crystal  case  method  remark  overall reaction energy per atom removed [eV]
HfF4(100)  reaction Hf* + 4 F* + 4 Ga(NMe2)3(g) → Hf vacancy + Hf(NMe2)4(g) + 4 GaF(NMe2)2(g) at a top Hf atom (originally bonded to 6 F), 1.52 nm² cell  r2SCAN+rVV10  this method missed its lab check on which materials etch  5.48
fluorinated bixbyite In2O3(111), with 3.4 F per nm²  reaction In* + 3 F* + 3 CH4(g) → In vacancy + In(CH3)3(g) + 3 HF(g) at a top In atom (originally bonded to 3 O and 3 F), 1.78 nm² cell  ωB97M-V//r2SCAN+rVV10  r2SCAN+rVV10 missed its lab check on which materials etch  9.13